First-principles data

GGA-PBEsol gives Al<sub>4</sub>PAs<sub>2</sub>Sb in R3m, no. 160 an average electron effective mass of 0.33 m_0. GGA-PBE gives TaNbO<sub>5</sub> in Pm, no. 6 (remark: doubtful) an average electron effective mass of 0.58 m_0. GLLB-SC gives GaAlAsP in Pm, no. 6 (-4.5% uniaxial strain along [010], other dimensions held) an average electron effective mass of 0.31 m_0. DFT-LDA gives SnC<sub>7</sub> in P-43m, no. 215 (on the lattice of GeC7) an average electron effective mass of 0.46 m_0. PBEsol+D3(BJ) gives CO<sub>2</sub> in I-4m2, no. 119 (remark: doubtful) an average electron effective mass of 1.33 m_0. r2SCAN meta-GGA predicts that In<sub>2</sub>GaAlO<sub>6</sub> in Cm, no. 8 (-3% uniaxial strain along [010]) has an average electron effective mass of 0.25 m_0. GGA-PBEsol gives CdZn<sub>5</sub>STe<sub>5</sub> in P3m1, no. 156 (remark: doubtful: the gap is so narrow that the bands may be inverted) an average electron effective mass of 0.10 m_0. GGA-PBE predicts that Al<sub>4</sub>PAs<sub>3</sub> in Pmm2, no. 25 (+0.75% biaxial strain in the (001) plane) (remark: doubtful) has an average electron effective mass of 0.30 m_0.